Computed values

crystal  symmetry  system  functional  remark  result
YAl3N4  Cm  Li on Al's site, an ordered alloy, on the 2a site with 4 N neighbours at a mean 1.95 Å  DD-RSH-CAM  this charge state isn't settled  distance from the Li atom to its nearest neighbour, N (charge +2) 1.95 Å; displacement of the Li atom from the lattice site (charge +2) 0.77 Å; distance from the Li atom to its nearest neighbour, N (charge +1) 2.01 Å; displacement of the Li atom from the lattice site (charge +1) 0.55 Å; distance from the Li atom to its nearest neighbour, N (charge 0) 1.95 Å; displacement of the Li atom from the lattice site (charge 0) 0.47 Å
monoclinic Al$_{7}$BN$_{8}$  Cm  point defect $\mathrm{Li_{i}}$, atomically ordered alloy  HSE06  -  distance from the Li atom to its nearest neighbour, N (charge +1) 1.83 Å; distance from the Li atom to its nearest neighbour, N (charge 0) 1.81 Å